{"formula": "CuHf4N2", "sg": "Cmcm, no. 63", "case": "(130) facet", "xc": "DFT-r2SCAN", "E_surf [J m⁻²]": 1.90}
{"formula": "Na3GdI2Br4", "sg": "C2", "case": "(110) surface", "xc": "DFT-r2SCAN", "E_surf [J m⁻²]": 0.15}
{"formula": "HgZn3Se4", "sg": "Pmn21", "case": "Au on Zn's site", "xc": "r2SCAN+rVV10, against HSE06's band edges", "E_A − E_V [eV]": 0.72, "depth ΔE of the deepest defect level from the closer of E_c and E_v [eV]": 0.72, "defect-related photoluminescence (PL) peak energy [eV]": 0.80, "classical barrier for nonradiative carrier capture [eV]": 0.93}
{"formula": "MnB12S11O54", "sg": "P1, no. 1", "xc": "r2SCAN+rVV10", "remark": "the magnetic order is undecided", "maximum on-site magnetic moment [μ_B]": 0.76, "μ_0M_s [T]": 0.01, "energy gain of the FM state over the most stable alternative spin configuration [meV per magnetic atom]": 0.0}